PbMgSe2 (R-3m), at 1 GPa by r²SCAN → calculated smallest direct gap 1.426 eV
LiAgCl2 (R-3m), +1.6% uniaxial strain along [1-100], other dimensions held by HSE06@PBE → calculated smallest direct gap 4.536 eV